TaAs (P-6m2) by SCAN -> E_form -0.55 eV atom⁻¹
epsilon-InSe (P-6m2) by optB88-vdW -> E_form -0.53 eV atom⁻¹ [measured: InSe (phase not stated): formation enthalpy -120 kJ/mol]
HfTiSi2 (Pmm2) by AM05 (remark: doubtful: it includes the strain energy of another functional's geometry) -> E_form -0.60 eV atom⁻¹
rhombohedral HfSnS4 (R-3m) by DFT (PBE) -> E_form -0.68 eV atom⁻¹
NbWSSe3 (P3m1) by r2SCAN+rVV10 -> E_form -0.86 eV atom⁻¹
orthorhombic ordered Mg0.8Hg0.2Te (Imm2) by DFT (PBE) -> E_form -0.73 eV atom⁻¹
FeCoB2 (Pmn21) by DFT (LDA) (remark: doubtful: it includes the strain energy of another functional's geometry) -> E_form -0.45 eV atom⁻¹
tetragonal Ba2ZrHfO6 (P4/mmm) by DFT (PBE) -> E_form -3.34 eV atom⁻¹
trigonal WSn3Se3Te5 (P3m1) by MACE-MPA-0 (machine-learned potential) (remark: doubtful: it includes the strain energy of another functional's geometry) -> E_form -0.02 eV atom⁻¹
orthorhombic ordered Sn0.25Si0.25Ge0.5 (Pmm2) by DFT (PBEsol) -> E_form 0.08 eV atom⁻¹
TiTaRu2 (P4/mmm) by DFT (PBEsol) -> E_form -0.53 eV atom⁻¹
Pb2SSe (P4/mmm) by DFT (PBEsol) -> E_form -0.53 eV atom⁻¹
orthorhombic Ga3PAs2 (Imm2) by DFT (LDA) -> E_form -0.36 eV atom⁻¹
cubic La2GaBO6 (Fm-3m) by DFT (LDA) -> E_form -2.88 eV atom⁻¹
Cd3SiO (Pm-3m) by DFT (PBE) -> E_form 0.08 eV atom⁻¹
trigonal AuBiS2 (P3m1) by DFT (PBEsol) -> E_form 0.03 eV atom⁻¹
rhombohedral Li2Ni3F8 (R-3m) by DFT (LDA) (remark: doubtful: it includes the strain energy of another functional's geometry) -> E_form -2.09 eV atom⁻¹
TaNbW2 (C2/m), C2/m order with 44% unlike pairs by PET-MAD-S 1.6 (machine-learned potential) -> E_form -0.05 eV atom⁻¹
cubic NaH (Fm-3m) by WC -> E_form -0.21 eV atom⁻¹ [measured: formation enthalpy -56.3 kJ/mol, or -0.292 eV/atom (rock-salt, 298 K)]
hexagonal BP (P-6m2) by PBE+D3(BJ) -> E_form 0.79 eV atom⁻¹ [measured: BP (cubic, F-43m): formation enthalpy -29 kcal/mol (295 K, from violet phosphorus)]
rhombohedral InGa5Sb6 (R3) by DFT (r2SCAN) (remark: doubtful: it includes the strain energy of another functional's geometry) -> E_form -0.23 eV atom⁻¹
Li3NbO8 (I-42m) by SCAN (remark: doubtful: it includes the strain energy of another functional's geometry) -> E_form -1.57 eV atom⁻¹
orthorhombic CoNi2OF4 (Cmc2_1) by PBE+U -> E_form -1.99 eV atom⁻¹
tetragonal Al2Sc5N7 (I-4m2) by DFT (PBEsol) -> E_form -1.59 eV atom⁻¹